Calculated properties

ωB97M(2)//PBE0-D3(BJ) predicts that the gas-phase reaction SiH3CH3 → SiHCH3 + H2 (remark: the same calculation in ωB97M-V missed its lab check on main-group barriers) has a ΔH‡_298 (single step) of 262.7 kJ/mol.
PW6B95-D3(BJ)//ωB97X-D3(BJ) predicts that the addition channel of the gas-phase WOCl4 + H2 reaction leading to WH(OH)Cl4 (remark: not checked against measurements) has a ΔH_rxn at 298 K of 82.5 kJ/mol.
rev-vdW-DF2 gives NH2 on CH-precovered Ru(0001) (9.8 CH/nm²) (1.02 nm² cell) (remark: this method missed its lab check on clean surfaces) a reaction energy of formation from gaseous NH3 and gaseous H2 of -0.66 eV and a change in adsorption energy relative to the clean surface (positive = weaker binding) of 0.09 eV.
harmonic transition-state theory on rev-vdW-DF2 gives the reaction MoCp(CO)2(NO)* + H* → Mo(CO)2(NO)* + CpH* on Mo(110) precovered with 11.4 H per nm² (1.75 nm² cell) (remark: this method missed its lab check on clean surfaces' barriers; an adsorbed state may be short-lived; only an estimate, as no saddle converged; may be too fast, as any rise to the separated fragments isn't counted) a log10 of the forward rate constant in site⁻¹ s⁻¹ at 200 °C and unit coverages of -40.2, a log10 of the forward rate constant in site⁻¹ s⁻¹ at 300 °C and unit coverages of -30.4 and a log10 of the forward rate constant in site⁻¹ s⁻¹ at 400 °C and unit coverages of -23.6.
HSE06-D3(BJ) on r²SCAN+rVV10 geometries predicts that single-layer PtS2 stacked on polar single-layer CuInP2S6 (√3×√3 on 1×1 cells, rotated by 30°, the polar layer strained to fit, the polar layer's dipole towards PtS2, which lies on its side with the Cu) (remark: not checked against measurements) has an out-of-plane electrostatic potential difference Δφ, vacuum above minus below of 0.513 V.
PBE0-D3(BJ) on r²SCAN+rVV10 geometries gives the reaction Si-CH3 + HBr → Si-Br + CH4 of one molecule with one Si-CH3 bond in methylated silica glass (SiCOH) with three Si atoms for every two methyl groups (simulation cell Si27C18O45H54) (at one 1.83 Å bond picked as typical, with the attacked Si bonded to 3 O and 1 C, and the leaving C to 3 H and 1 Si at angles of 109°, 110° and 113° to the bond) (remark: barely checked against measurements; the glass is a bond-switching model; other bonds change too; probably about 0.2 eV too low, to judge by coupled cluster on molecules) a transition-state energy relative to the gas-phase molecule and pristine glass of 1.61 eV and an activation energy relative to the molecule's lowest-energy state next to the bond of 2.06 eV.
PBEsol (partly with r²SCAN force constants) + T-matrix and Boltzmann transport gives selenium replacing nitrogen (Se_N) in wurtzite GaN (charge +1, no free-carrier scattering, 1e20 defects/cm³) (remark: the same calculation in r2SCAN missed its lab check on dopants that give free carriers; the defect's scattering is probably a little low) a mean phonon-defect scattering rate at 1 THz (force-constant perturbation only) of 0.031 ns⁻¹, a mean phonon-defect scattering rate at 1.5 THz (force-constant perturbation only) of 0.18 ns⁻¹, a mean phonon-defect scattering rate at 2 THz (force-constant perturbation only) of 0.75 ns⁻¹, a mean phonon-defect scattering rate at 3 THz (force-constant perturbation only) of 12 ns⁻¹, a mean phonon-defect scattering rate at 4 THz (force-constant perturbation only) of 79 ns⁻¹ and a mean phonon-defect scattering rate at 6 THz (force-constant perturbation only) of 47 ns⁻¹.
optB88-vdW//rev-vdW-DF2 gives the reaction SiBr4* → SiBr3* + Br* on Si-terminated TiSi(210) (axes b < c < a) (remark: not checked against measurements) a ΔEr (each adsorbed species calculated separately) of -2.01 eV.